{"compound": "AlNiRuNb", "space_group": "I-4m2, no. 119", "system": "at a pressure of 8 GPa", "method": "MVS", "theoretical band gap [eV]": 0.0}
{"compound": "SiSSe", "space_group": "C2/m, no. 12", "method": "HSE06+D3", "volume [Å³ per atom]": 28}